Computed values

formula, symmetry, case, functional, remark, result
tetragonal AgCu3Ga3, No. 107, -, r2SCAN, -, mean density of states in a window of roughly ±0.2 eV centred on EF 0.267 states/eV per atom
tetragonal ZrAu4, No. 87, "ε_biax = +2% in the (001) plane, all other strains zero", optB86b-vdW, -, mean density of states in a window of roughly ±0.2 eV centred on EF 0.390 states/eV per atom
monoclinic Ca3Cd4In2, No. 12, -, mBEEF, -, mean density of states in a window of roughly ±0.2 eV centred on EF 0.392 states/eV per atom
hexagonal Ca3Mg3In2Ga, No. 189, -, LDA, doubtful, mean density of states in a window of roughly ±0.2 eV centred on EF 0.526 states/eV per atom
MgSiB4, P6/mmm, on the lattice of MgAlB4, mBEEF, -, mean density of states in a window of roughly ±0.2 eV centred on EF 0.150 states/eV per atom
orthorhombic Ta4TiPt3, No. 65, -, LDA, -, mean density of states in a window of roughly ±0.2 eV centred on EF 0.782 states/eV per atom
tetragonal RuFe2ZnC, No. 123, uniaxial strain ε = +1.2% along [001], mBEEF, -, mean density of states in a window of roughly ±0.2 eV centred on EF 0.599 states/eV per atom; spin polarisation of the electronic states near the Fermi level -55.48 %; largest atomic spin magnetic moment 2.317 μ_B; total energy per atom referenced to zero strain 1.893 meV/atom; axial stress under uniaxial loading (tensile positive) 4.540 GPa
MgCd2Hg2Te5, C2/m, at 8 GPa, PBEsol, -, mean density of states in a window of roughly ±0.2 eV centred on EF 0.387 states/eV per atom